First-principles data

Q: What does PBEsol ΔSCF on r2SCAN+rVV10 geometries give for an In atom (bonded to 2 O of the surface) of intact adsorbed InCp on amorphous InGaZnO4 with 6.9 OH per nm² (coverage 0.86 per nm²) (remark: not checked against measurements; one small patch, and a learned potential made the glass; the surface is metastable, as it has a lower form; partly dissociated, with a bond stretched by over 18%)?
A: The core-level In 3d5/2 binding-energy shift (relative to In bonded to 5 C in gaseous InCp) is -1.19 eV.

Task: estimate the PBEsol ΔSCF on r2SCAN+rVV10 geometries result for a surface In atom (bonded to 5 O; 1.5 Å below the surface's top heavy atom; one of 6 alike) of fluorinated bixbyite In2O3(111) at a bridging F coverage of 3.4 nm⁻² (remark: its lab check passed, but had no case like this).
Answer: indium 3d5/2 core-electron binding energy shift (ΔCEBE) from the same level in the substrate 0.46 eV